{"formula": "hexagonal lanthanum sesquioxide", "sg": "#164", "case": "B_O, lattice site of multiplicity 1 and Wyckoff letter a, bonded to 6 La and 6 O, bond lengths averaging 2.94 Å", "xc": "r2SCAN with HSE06 band edges", "remark": "a further charge may be stable", "most positive thermodynamically stable charge state [e]": 5, "lowest stable net charge [e]": -3}
{"formula": "4H-carborundum", "case": "Au_i", "xc": "r2SCAN with HSE06 band edges", "remark": "a lower state may be missing; a charge may not be stable; the guest may have taken a host atom's site", "most positive thermodynamically stable charge state [e]": 3}
{"formula": "alpha-trisilicon tetranitride", "case": "S_N, 6c Wyckoff site, 3 Si neighbors, mean distance 1.73 Å", "xc": "DD-RSH-CAM", "remark": "this method missed its lab check", "most positive thermodynamically stable charge state [e]": 1}
{"formula": "CuAu-ordered Ga0.5Al0.5As", "sg": "#115", "case": "W_i, atomically ordered alloy", "xc": "r2SCAN with HSE06 band edges", "remark": "a lower state may be missing; a charge may not be stable", "most positive thermodynamically stable charge state [e]": 3}
{"formula": "zinc blende indium monophosphide", "sg": "#216", "case": "Cr_i", "xc": "HSE06 hybrid DFT", "remark": "a lower state may be missing; a charge may not be stable; a further charge may be stable; this method missed its lab check", "most positive thermodynamically stable charge state [e]": 2}
{"formula": "β-gallium sesquioxide", "case": "Ti_Ga, Wyckoff letter i, multiplicity 4, bonded to 6 O, mean bond length 2.00 Å", "xc": "r2SCAN with HSE06 band edges", "remark": "a further charge may be stable; this method missed its lab check", "most positive thermodynamically stable charge state [e]": 1, "lowest stable net charge [e]": 0.00}
{"formula": "zinc-blende GeSi", "sg": "F-43m", "case": "Al on Ge's site", "xc": "HSE06 hybrid DFT", "remark": "not checked against measurements", "most positive thermodynamically stable charge state [e]": 0.00, "lowest stable net charge [e]": -1}
{"formula": "Si2ON2", "sg": "Cmc21", "case": "Ga on Si's site", "xc": "DD-RSH-CAM", "remark": "a further charge may be stable; a lower state may be missing; this method missed its lab check", "most positive thermodynamically stable charge state [e]": 1, "lowest stable net charge [e]": -3}
{"formula": "rhombohedral aluminium trifluoride", "case": "Mo_i", "xc": "DD-RSH-CAM", "remark": "a lower state may be missing; the carriers may be the host's own; a charge may not be stable; this method missed its lab check", "most positive thermodynamically stable charge state [e]": 5}
{"formula": "Ga_Te defect in a free-standing GaTe monolayer", "xc": "HSE06 hybrid DFT", "maximum stable defect charge q_max [e]": 1, "lower end of the range of stable charges [e]": -1}
{"formula": "rhombohedral diantimony tritelluride", "case": "B_i", "xc": "DD-RSH-CAM", "remark": "a charge may not be stable; a lower state may be missing; a further charge may be stable; this method missed its lab check", "most positive thermodynamically stable charge state [e]": 3}
{"formula": "molybdenite (moly disulfide)", "sg": "#194", "case": "Al_i", "xc": "DD-RSH-CAM", "remark": "a further charge may be stable; a charge may not be stable; a lower state may be missing; this method missed its lab check", "most positive thermodynamically stable charge state [e]": 3}
{"formula": "germanium-I", "case": "Co_i", "xc": "DD-RSH-CAM", "remark": "a lower state may be missing; a further charge may be stable; this method missed its lab check", "most positive thermodynamically stable charge state [e]": 1, "lowest stable net charge [e]": 0.00}
{"formula": "normal spinel magnesium aluminium oxide", "case": "As_i", "xc": "r2SCAN with HSE06 band edges", "remark": "a lower state may be missing", "most positive thermodynamically stable charge state [e]": 5}
{"formula": "YAG (yttrium aluminium garnet)", "sg": "#230", "case": "Zr_Y", "xc": "r2SCAN with HSE06 band edges", "remark": "this method missed its lab check", "most positive thermodynamically stable charge state [e]": 1}
{"formula": "GeSi3", "sg": "P-4m2", "case": "Cd on Si's site, an ordered alloy, on the 2g site with 2 Si + 2 Ge neighbours at a mean 2.38 Å", "xc": "DD-RSH-CAM", "remark": "a further charge may be stable; this method missed its lab check", "most positive thermodynamically stable charge state [e]": 0.00}
{"formula": "ZrO2", "sg": "P42/nmc", "case": "Mo on Zr's site", "xc": "DD-RSH-CAM", "most positive thermodynamically stable charge state [e]": 2, "lowest stable net charge [e]": -2}
{"formula": "2H-tungsten(IV) selenide", "case": "Sb_W", "xc": "DD-RSH-CAM", "remark": "this method missed its lab check", "most positive thermodynamically stable charge state [e]": 0.00}
{"formula": "zinc blende boron monophosphide", "sg": "#216", "case": "Ge_B", "xc": "r2SCAN with HSE06 band edges", "remark": "a further charge may be stable; this method missed its lab check", "most positive thermodynamically stable charge state [e]": 1, "lowest stable net charge [e]": 0.00}
{"formula": "B-ditantalum pentoxide", "case": "Cr_Ta", "xc": "DD-RSH-CAM", "remark": "a further charge may be stable; this method missed its lab check", "most positive thermodynamically stable charge state [e]": 1, "lowest stable net charge [e]": -2}
{"formula": "hexagonal boron nitride", "case": "P_N", "xc": "HSE06 hybrid DFT", "most positive thermodynamically stable charge state [e]": 1}
{"formula": "rhombohedral barium metatitanate", "case": "C_i", "xc": "r2SCAN with HSE06 band edges", "remark": "a lower state may be missing; a further charge may be stable", "most positive thermodynamically stable charge state [e]": 4, "lowest stable net charge [e]": -2}
{"formula": "B-Nb2O5", "sg": "C2/c", "case": "Ti on Nb's site", "xc": "r2SCAN with HSE06 band edges", "remark": "a further charge may be stable; this method missed its lab check", "most positive thermodynamically stable charge state [e]": 3, "lowest stable net charge [e]": -1}
{"formula": "rhombohedral IGZO", "sg": "#160", "case": "Ti_Ga", "xc": "HSE06 hybrid DFT", "remark": "a further charge may be stable; this method missed its lab check", "most positive thermodynamically stable charge state [e]": 1, "lowest stable net charge [e]": 0.00}
{"formula": "one Ti adatom on the S-terminated face of free-standing Janus MoSSe monolayer (2H phase)", "xc": "dielectric-dependent range-separated hybrid r2SCAN", "maximum stable defect charge q_max [e]": 2, "lower end of the range of stable charges [e]": 0.00}
{"formula": "bixbyite In2O3", "sg": "Ia-3", "case": "Mn on In's site, on the 24d site with 6 O neighbours at a mean 2.19 Å", "xc": "DD-RSH-CAM", "remark": "a further charge may be stable; the carriers may be the host's own; a charge may not be stable; this method missed its lab check", "most positive thermodynamically stable charge state [e]": 4}
{"formula": "Zr-for-S substitution in a freestanding 1T-phase ZrS2 monolayer", "xc": "HSE06 hybrid DFT", "remark": "a further charge may be stable; a charge is only barely stable", "maximum stable defect charge q_max [e]": 2, "lower end of the range of stable charges [e]": -1}
{"formula": "γ-InSe", "sg": "R3m", "case": "Cl on Se's site, on the 3a site with 3 In neighbours at a mean 2.65 Å", "xc": "DD-RSH-CAM", "remark": "a charge may not be stable; a further charge may be stable; this method missed its lab check", "most positive thermodynamically stable charge state [e]": 1, "lowest stable net charge [e]": -1}
{"formula": "HfZrO4", "sg": "P21", "case": "Ta on Zr's site, an ordered alloy", "xc": "DD-RSH-CAM", "remark": "this method missed its lab check", "most positive thermodynamically stable charge state [e]": 1, "lowest stable net charge [e]": -1}
{"formula": "wurtzite CdSe", "sg": "P63mc", "case": "interstitial B", "xc": "DD-RSH-CAM", "remark": "a lower state may be missing; this method missed its lab check", "most positive thermodynamically stable charge state [e]": 3, "lowest stable net charge [e]": 0.00}
{"formula": "zinc blende aluminium arsenide", "sg": "#216", "case": "Ti_Al", "xc": "DD-RSH-CAM", "remark": "this method missed its lab check", "most positive thermodynamically stable charge state [e]": 1, "lowest stable net charge [e]": -1}
{"formula": "β-MoSi2", "sg": "P6222", "case": "interstitial Al", "xc": "DD-RSH-CAM", "remark": "a further charge may be stable; a charge may not be stable; a lower state may be missing; the guest may have taken a host atom's site; this method missed its lab check", "most positive thermodynamically stable charge state [e]": 3}